First-principles data

When La4Cu8Ge2Sb5P (I-42m) is calculated with r²SCAN+SOC (remark: doubtful: it includes the strain energy of another functional's geometry), the mixing energy relative to La2Cu4GeSb3 and La2Cu4GeP3 in the P-4m2 structure is -2.712 meV per atom.